First-principles data

[r2SCAN] Mg2Pb [Fm-3m], at 1.5 GPa: computed energy gap = 0.25 eV
[LDA] cubic barium dichloride [Fm-3m], uniaxial strain ε = -1.5% along [001] (remark: doubtful): CBM effective mass = 0.83 m_0
[vdW-DF-C09] CdPbSSe [R3m] (remark: without LO-TO splitting): highest optical phonon frequency at Γ = 209 cm⁻¹
[WC] CuNi [R-3m], in the TiCu lattice: magnetic moment per atom = 0.19 μB/atom